formula	case	functional	remark	result
the reaction Al(CH3CH(CH2)CH3)2Cl* → Al(CH3CH(CH2)CH3)Cl* + CH3CH(CH2)CH3* on Al/Sc-terminated Al3Sc(111)	-	RPBE//rev-vdW-DF2	this method puts whole depositions too far uphill	reaction energy E_rxn, non-interacting separate adsorbates -0.06 eV
a-Zr2Al2O7	reaction Al-O + HF → Al-F + H-O of one molecule with one Al-O bond, at one 1.74 Å bond of the attacked AlO4 unit, selected for low transition-state energy, the leaving O bound to 2 Al and 1 Zr at 115° and 129° from the bond	r²SCAN+rVV10	this method missed its lab check on reaction energies; a learned potential made the glass; other bonds change too; the search is unsure in glasses with a metal; the molecule splits at another bond first; the attacked bond doesn't fully break	E(product) − E(empty glass) − E(free molecule) -0.96 eV
the reaction CH3C(CH2)CH2* → CH3C(CH)CH2* + H* on Al/Ni-terminated NiAl(110)	-	rev-vdW-DF2	not checked against measurements	reaction energy E_rxn, non-interacting separate adsorbates 0.09 eV
Ge(001)-(2×1):H surface, apart from the reacting sites	reaction SiH3* + H* → SiH2* + H2(g) (elimination from an adsorbed fragment; the group's H leaves with the other site's H) at neighbouring atoms of two dimers in one row (Ge-SiH3 and Ge-H), surface cell area 2.56 nm²	rev-vdW-DF2//r²SCAN+rVV10	not checked against measurements; the path's product lies well above the lowest	energy of reaction to the separated products 1.75 eV; ΔE_rxn (adsorbed products, before desorption) 1.70 eV; energy of desorption of the gaseous product 0.05 eV
the reaction SiHI2* → SiI2* + H* on Si-terminated CoSi2(111)	-	optB88-vdW//rev-vdW-DF2	not checked against measurements	reaction energy E_rxn, non-interacting separate adsorbates -0.14 eV
bare TiC(100)	etch step XeF2(g) → 2 F (each on 1 Ti) + Xe (on 1 Ti) (XeF2 breaking its Xe-F bond), 1.21 nm² cell	RPBE//r²SCAN+rVV10	not checked against measurements	E(product) − E(separated reactants) -4.19 eV
the reaction SiHCH2CHCH2* → SiCH2CHCH2* + H* on Ni-terminated δ-Ni2Si(100) (axes b < a < c)	-	rev-vdW-DF2	not checked against measurements	reaction energy E_rxn, non-interacting separate adsorbates -0.08 eV
MoO(NH2)(OH)* dissociation to MoO(NH2)* + OH* on β-Mo2N(001) (Mo/N termination)	-	r²SCAN+rVV10//rev-vdW-DF2	this method puts whole depositions too far uphill	reaction energy E_rxn, non-interacting separate adsorbates 0.11 eV
β-Si3N4(0001) with 6.0 NH2 and 6.0 NH per nm²	reaction N-H* + MoCl5 → N-MoCl4* + HCl (first ligand exchange), 1.50 nm² cell	RPBE//r²SCAN+rVV10	not checked against measurements; other bonds change too	E(separated products) − E(separated reactants) -0.77 eV
decomposition of chemisorbed or physisorbed SiCl3 to surface-bound SiCl2 and Cl on Ni/Si-terminated NiSi(111)	-	optB88-vdW//rev-vdW-DF2	not checked against measurements	reaction energy E_rxn, non-interacting separate adsorbates -0.57 eV
the reaction cyclo[CH2CH2CH2CH2CHCH]* → cyclo[CH2CH2CH2CHCHCH]* + H* on N/Ti-terminated TiN(100)	-	RPBE//rev-vdW-DF2	not checked against measurements	reaction energy E_rxn, non-interacting separate adsorbates 0.89 eV
pristine Cu(111)	reaction [C2H5S]* + HfCp(NMe2)3 → NMe2* + [C2H5S]Hf(C5H5)(NMe2)2 (HfCp(NMe2)3 = (cyclopentadienyl)tris(dimethylamido)hafnium) at a full inhibitor layer of ethanethiol (bound by EtSH → C2H5S* + ½ H2; 6.1 per nm²), 1.48 nm² surface unit cell	optB88-vdW//r²SCAN+rVV10	not checked against measurements; a surface atom is drawn up, over an unknown barrier; the separated products may be too high	E(separated products) − E(separated reactants) 1.73 eV